Crystal & Space group & System & Functional & Remark & Result & expt. \\
\hline
AlTi$_4$ & I4/mmm & - & PET-OMat-S (machine-learned potential) & - & V/N 16.9 Å^3/atom & - \\
Al$_5$AsGaSb$_5$ & P1 & - & PET-OMAD-S+D3(BJ) (machine-learned potential) & - & θ$_D$^el 279.8 K & - \\
Sc5SbTe4 & Immm & - & r2SCAN & - & V/N 25.5 Å^3/atom & - \\
SSe$_2$ & P2$_1$ & -1.2% biaxial strain parallel to (001) & HSE06+D3 & - & first-shell Se bond distance (max.) 2.348 angstrom; strain along the (001) plane normal 0.122 % & - \\
C8H26Al2N4 & P-1 & at 3 GPa & rVV10 & - & V/N 7.1 Å^3/atom & - \\
Al$_2$FeRh & P4/mmm & - & r2SCAN & - & net spin moment 0.09 μB per atom & - \\
GeO$_4$Zr & Pmmm & - & r2SCAN+rVV10 & - & effective mass of electrons 0.31 m0 & - \\
AgPt & Fd-3m & - & EAM (force field) & - & V/N 15.2 Å^3/atom & - \\
CS2 & P42/mnm & at 2 GPa & rVV10 & - & theoretical direct gap E$_g$,dir 2.356 eV & - \\
Cu$_6$Si & R-3m & - & GFN1-xTB (tight binding) & - & V/N 14.1 Å^3/atom & - \\
Ag$_{12}$In$_3$Ni & P4/mmm & uniaxially strained by -2.4% along [001] & PBEsol & - & N(E) within ~0.4 eV of E$_F$ 0.366 states/eV per atom; strain energy 1.145 meV per atom; σ$_{uniaxial}$ (tensile > 0) -0.809 GPa & - \\
Al$_5$Mn$_2$Re & Amm2 & - & HSE06 & - & net spin moment 0.83 μB per atom & - \\
ordered GeTe$_{0.5}$S$_{1.5}$ & C2 & - & r2SCAN & doubtful & harmonic average of the effective mass of holes over crystal directions 1.415 m0 & - \\
I$_4$InO$_{12}$Rb & C2 & +1% equibiaxial strain in (001), other strain components zero & r2SCAN & - & strain energy 0.216 meV per atom; half-trace of the in-plane stress tensor (compression negative) 0.535 GPa & - \\
Al$_7$Pd$_2$Y$_3$ & R-3m & - & vdW-DF2 & - & V/N 19.7 Å^3/atom & - \\
MgCd4S2Se3 & R3m & - & PET-OMat-S (machine-learned potential) & - & E$_{form}$ -0.76 eV per atom & - \\
Br$_2$ClHK$_4$ & P2/m & - & PET-OMAD-S (machine-learned potential) & - & modulus of rigidity (Hill average) 8.16 GPa; aggregate Young's modulus Y (VRH) 20.50 GPa; Poisson's ratio from the Hill-averaged bulk and shear moduli 0.256; polycrystalline longitudinal elastic wave velocity v$_l$ 3.255 km/s; polycrystalline transverse sound velocity 1.864 km/s; θ$_D$^el 195.9 K & - \\
Pd$_2$ZnZr & P6$_3$/mmc & - & PBEsol & - & bulk modulus 159 GPa & - \\
Al$_2$InN$_6$Sc$_3$ & Amm2 & uniaxially strained by -1.2% along [010] & PBEsol & - & strain energy 1.624 meV per atom; σ$_{uniaxial}$ (tensile > 0) -3.869 GPa & - \\
Ca$_2$CdTe$_3$ & Immm & - & PBEsol & doubtful & mean clamped-ion dielectric constant 9.282; long-wavelength refractive index n$_∞$ averaged over polarisation directions 3.047 & - \\
AgGePd$_2$ & P4/mmm & at the lattice parameters of Pd$_2$AgSn & LDA & - & theoretical bandgap energy 0.00 eV & - \\
InLaS$_2$ & R-3m & under 1.5 GPa & HSE06 & - & unit cell dimension a 4.201 angstrom; c-axis lattice parameter 22.04 angstrom; ρ 4.700 g/cm3; average nearest-neighbor distance 2.964 angstrom; shortest In–neighbor distance in the first coordination shell 3.226 angstrom; first-shell In bond distance (max.) 3.226 angstrom & - \\
CFe$_6$Si$_2$ & P-62m & ferromagnetic & r2SCAN & - & V/N 10.5 Å^3/atom & - \\
ordered Sn$_{0.5}$Ge$_{0.5}$Se$_{0.125}$S$_{0.125}$Te$_{0.75}$ & Pm & - & PBEsol & doubtful: the gap is so narrow that the bands may be inverted & effective mass of electrons 0.14 m0 & - \\
Al$_2$MgO$_6$Sn & R3 & - & rigid-ion Morse (force field) & - & elastic stiffness coefficient c$_{44}$ 79.56 GPa; Poisson's ratio from the Hill-averaged bulk and shear moduli 0.293; polycrystalline longitudinal elastic wave velocity v$_l$ 8.069 km/s; polycrystalline transverse sound velocity 4.367 km/s; θ$_D$^el 678.9 K & - \\
RbMg4As3 & P4/mmm & - & PBEsol+D3(BJ) & - & effective mass of electrons 0.37 m0 & - \\
LaRhSi$_2$ & Cmcm & uniaxially strained by -1% along [010] & PBEsol & - & V/N 18.8 Å^3/atom & - \\
MgSc4Al5 & P4/mmm & +1.5% biaxial strain in the (001) plane & PBEsol & - & V/N 18.9 Å^3/atom & - \\
O$_3$Sb$_2$ & Cmcm & - & rev-vdW-DF2 & - & theoretical bandgap energy 1.17 eV & O3Sb2 (senarmontite, Fd-3m): band gap = 4.2 eV \\
AlIrLa & P-62m & - & SevenNet-l3i5 (machine-learned potential) & - & bulk modulus 103 GPa & - \\
Al$_4$CoIrRh$_2$ & R-3m & - & LAK & doubtful: it includes the strain energy of another functional's geometry & E$_{form}$ -0.92 eV per atom & - \\
Ir2Sb5O12 & C2/m & on the lattice of Ir2Bi5O12 & r2SCAN & - & N(E) within ~0.4 eV of E$_F$ 0.277 states/eV per atom & - \\